Calculated properties

r2SCAN with independent particles and HSE06's gap, at 589 nm run on LuBiO3 (space group R3c) finished: birefringence at 589 nm (if below the direct band gap) = 0.018, refractive index at 589 nm (for photon energies below the direct gap) = 2.21
r2SCAN with independent particles and HSE06's gap, at 589 nm run on BaNd2S4 (space group I-42d) (remark: 4f levels left out) finished: birefringence at 589 nm (if below the direct band gap) = 0.033, refractive index at 589 nm (for photon energies below the direct gap) = 2.74
r2SCAN+U with independent particles and r2SCAN+U's gap, at 589 nm run on Ba2Cu7(AsO4)6 (space group P-1) finished: birefringence at 589 nm (if below the direct band gap) = 0.233, refractive index at 589 nm (for photon energies below the direct gap) = 2.18
r2SCAN with independent particles and HSE06's gap, at 589 nm run on Al2V4O9 (space group P-3c1) finished: birefringence at 589 nm (if below the direct band gap) = 1.497, refractive index at 589 nm (for photon energies below the direct gap) = 3.19
r2SCAN+U with independent particles and r2SCAN+U's gap, at 589 nm run on Ni2SiO4 (space group Fd-3m) finished: birefringence at 589 nm (if below the direct band gap) = 0.007, refractive index at 589 nm (for photon energies below the direct gap) = 2.02
r2SCAN with independent particles and HSE06's gap, at 589 nm run on Sr2Mg3H10 (space group C2/m) finished: birefringence at 589 nm (if below the direct band gap) = 0.018, refractive index at 589 nm (for photon energies below the direct gap) = 2.01
r2SCAN+rVV10 with independent particles and HSE06's gap, at 589 nm run on Li2BeSiS4 (space group I-4) finished: birefringence at 589 nm (if below the direct band gap) = 0.011, refractive index at 589 nm (for photon energies below the direct gap) = 2.19
r2SCAN+rVV10 with independent particles and HSE06's gap, at 589 nm run on Cs2LiNbSe4 (space group Fddd) finished: birefringence at 589 nm (if below the direct band gap) = 0.113, refractive index at 589 nm (for photon energies below the direct gap) = 2.32
r2SCAN with independent particles and HSE06's gap, at 589 nm run on Y2Hf2O5S2 (space group I4/mmm) finished: birefringence at 589 nm (if below the direct band gap) = 0.006, refractive index at 589 nm (for photon energies below the direct gap) = 2.24
r2SCAN+U with independent particles and r2SCAN+U's gap, at 589 nm run on LaCrO4Cl (space group P21/c) finished: birefringence at 589 nm (if below the direct band gap) = 0.127, refractive index at 589 nm (for photon energies below the direct gap) = 2.38
r2SCAN+rVV10 with independent particles and HSE06's gap, at 589 nm run on Mg2HgCdS4 (space group I-42m) finished: birefringence at 589 nm (if below the direct band gap) = 0.012, refractive index at 589 nm (for photon energies below the direct gap) = 2.36
r2SCAN+rVV10 with independent particles and HSE06's gap, at 589 nm run on hexagonal InGaO3 finished: birefringence at 589 nm (if below the direct band gap) = 0.016, refractive index at 589 nm (for photon energies below the direct gap) = 1.98
r2SCAN with independent particles and HSE06's gap, at 589 nm run on Sr3GeO5 (space group P4/ncc) finished: birefringence at 589 nm (if below the direct band gap) = 0.012, refractive index at 589 nm (for photon energies below the direct gap) = 1.79
r2SCAN with independent particles and HSE06's gap, at 589 nm run on Ba2SeO5 (space group Pnma) finished: birefringence at 589 nm (if below the direct band gap) = 0.068, refractive index at 589 nm (for photon energies below the direct gap) = 1.90
r2SCAN with independent particles and HSE06's gap, at 589 nm run on GdInO3 (space group P63cm) finished: birefringence at 589 nm (if below the direct band gap) = 0.010, refractive index at 589 nm (for photon energies below the direct gap) = 2.02
r2SCAN with independent particles and HSE06's gap, at 589 nm run on In2TeSe4 (space group I4/m) finished: birefringence at 589 nm (if below the direct band gap) = 1.074, refractive index at 589 nm (for photon energies below the direct gap) = 3.71